Calculated properties

Formula	Space group	Case	Theory	Remark	Surface energy γ [J/m²]
ScRa$_5$O$_6$(021) surface	C2/m, no. 12	-	r2SCAN meta-GGA	perhaps lowered by a distortion	0.17
Ag7CuGa8Se8S8	P1	(11-1) surface	r2SCAN meta-GGA	-	0.40
InAsO$_4$(112) surface	Cmcm, no. 63	-	r2SCAN meta-GGA	-	0.69
CdAg$_4$Ge$_2$S$_7$(11$\bar{1}$) surface	Cc, no. 9	-	r2SCAN+rVV10	-	0.43
Sn$_3$Zn$_4$K$_3$Rb$_3$Se$_{13}$(11$\bar{2}$0) surface	R3m, no. 160	-	r2SCAN+rVV10	perhaps lowered by a distortion	0.34
GaBa$_3$O(100) surface	Pm$\bar{3}$m, no. 221	-	r2SCAN meta-GGA	-	0.43
Ca3TeO6	P21/c	(011) surface	r2SCAN meta-GGA	-	1.30
AuMg$_4$Ca$_7$O$_{12}$(20$\bar{1}$) surface	Cm, no. 8	-	r2SCAN meta-GGA	-	0.66
MnW$_2$B$_2$(301) surface	P4/mbm, no. 127	-	r2SCAN meta-GGA	-	3.35
BiSn$_4$In(010) surface	C2/m, no. 12	-	r2SCAN meta-GGA	perhaps lowered by a distortion	0.27
TiSn3O8	Immm	(010) surface	r2SCAN meta-GGA	-	1.21
HfAl2Ge	I4/mmm	(101) surface	r2SCAN meta-GGA	-	1.34
Ga$_7$Pt$_4$Y$_3$(001) surface	C2/m, no. 12	-	r2SCAN+rVV10	-	1.38
Y2(CN2)3	R-3c	(11-20) surface	r2SCAN meta-GGA	-	0.68
Ga$_{15}$RhGe$_4$Sb$_8$Te$_4$(51$\bar{1}$) surface	Cm, no. 8	-	r2SCAN+rVV10	-	0.72
TaHf$_5$Ge$_4$(110) surface	P4/m, no. 83	-	r2SCAN meta-GGA	-	2.03
η-Zn$_3$Ti$_3$O(111) surface	-	-	r2SCAN+rVV10	-	2.05
InCo$_2$Dy$_2$(010) surface	Cmmm, no. 65	-	r2SCAN meta-GGA	-	1.14
ZrRa$_4$O$_6$(12$\bar{3}$2) surface	R$\bar{3}$c, no. 167	-	r2SCAN meta-GGA	-	0.69
Ti$_3$Zr$_2$Ge$_4$(010) surface	Pnma, no. 62	-	r2SCAN meta-GGA	-	1.77
Al$_5$FeY(001) surface	P4/mmm, no. 123	-	r2SCAN meta-GGA	-	1.30
Ba$_2$Sb$_2$O$_7$(211) surface	Imma, no. 74	-	r2SCAN+rVV10	-	1.32
Zn$_3$Dy$_5$(101) surface	I4/mcm, no. 140	-	r2SCAN meta-GGA	-	1.24
Sn$_5$Cu$_3$Sr$_2$(211) surface	Ibam, no. 72	-	r2SCAN meta-GGA	-	0.64